| Crystal | Space group | System | Functional | Remark | Maximum zone-center phonon frequency (no LO-TO splitting) [cm-1] |
|---|---|---|---|---|---|
| GaBr<sub>2</sub>I | P6<sub>3</sub>/mmc | biaxially strained by -1% in the (11-20) plane | r²SCAN | without LO-TO splitting | 200 |
| WNb<sub>2</sub>C<sub>2</sub> | R3m | - | PBEsol | without LO-TO splitting | 646 |
| SnHgK<sub>2</sub>Se<sub>4</sub> | I-42m | biaxially strained by -3% in the (001) plane | PET-MAD-S 1.6 (machine-learned potential) | without LO-TO splitting | 237 |
| ordered RhCd<sub>0.5</sub>Hg<sub>1.5</sub> | Cmmm | - | r²SCAN | without LO-TO splitting | 160 |
| In2Ag2SnSb | P4mm | - | r²SCAN | without LO-TO splitting | 127 |
| Z-phase CrTaN | P4/nmm | +1% biaxial (100) strain at constant perpendicular cell length | MACE-MPA-0 (machine-learned potential) | without LO-TO splitting | 402 |
| MgYNi2P2 | P-3m1 | - | PBEsol | without LO-TO splitting | 378 |
| ordered Hg<sub>0.6</sub>Zn<sub>0.4</sub>Te | I-4m2 | +2.4% uniaxial strain parallel to [001] | PET-OMAD-S+D3(BJ) (machine-learned potential) | without LO-TO splitting | 193 |
| RhAgCs<sub>2</sub>Cl<sub>6</sub> | P-3m1 | biaxially strained by +1% in the (10-10) plane | r²SCAN | without LO-TO splitting | 298 |
| BeCu2SnTe4 | I-42m | - | r²SCAN | without LO-TO splitting | 457 |
| AuNa | Fm-3m | - | PET-OMAD-S (machine-learned potential) | without LO-TO splitting | 158 |
| Hg<sub>6</sub>S<sub>3</sub>Se<sub>2</sub>Te | P-4m2 | - | r²SCAN | without LO-TO splitting | 238 |